Computed values

Q: What does r2SCAN+rVV10 give for a substrate-free HfO$_{2}$ film 8 cation layers thick, cut parallel to the ($\bar{1}$01) plane of the monoclinic P21/c crystal (with 2 H2O taken up on each face per 35 Å² cell) (remark: not checked against measurements; sensitive to the arrangement of H; the k-mesh can miss a band edge)?
A: The χ (bulk CBM, two-surface average) is 2.00 eV.

Task: estimate the HSE06 on r2SCAN+rVV10 geometries result for a free-standing (100) film of 8 cation layers cut from tetragonal (P42/nmc) Hf0.5Zr0.5O2 (indexed on a 3.6 × 3.6 × 5.2 Å cell, Hf and Zr in alternate planes, with 3 × (O replaced by NH) on each face per 37 Å² cell) (remark: not checked against measurements; it may have no barrier to the lower form; sensitive to the arrangement of H; only metastable; the k-mesh can miss a band edge).
Answer: χ (bulk CBM, two-surface average) 0.15 eV

Task: estimate the HSE06 on r2SCAN+rVV10 geometries result for anatase TiO$_{2}$ (112) (bulk I41/amd, free-standing slab, 6 cation layers) (with 1 × (O replaced by NH) on each face per 29 Å² cell) (remark: not checked against measurements; sensitive to the arrangement of H; the k-mesh can miss a band edge).
Answer: χ (bulk CBM, two-surface average) 4.27 eV

Task: estimate the HSE06 on r2SCAN+rVV10 geometries result for a substrate-free ZrO$_{2}$ film 8 cation layers thick, cut parallel to the (110) plane of the monoclinic P21/c crystal (in-plane lattice relaxed, with areas as cut, bare) (remark: not checked against measurements; the k-mesh can miss a band edge).
Answer: χ (bulk CBM, two-surface average) 1.60 eV

Q: What does one-shot HSE06 on r2SCAN+rVV10 orbitals and geometries give for a freestanding (100)-oriented film of θ-phase Al$_{2}$O$_{3}$ (C2/m, 6 cation layers thick) (indexed on a 11.8 × 2.9 × 5.6 Å cell, 2×1 cell, with 1 × (O added as a peroxide) on each face per 33 Å² cell) (remark: not checked against measurements; the k-mesh can miss a band edge)?
A: The χ (bulk CBM, two-surface average) is 1.65 eV.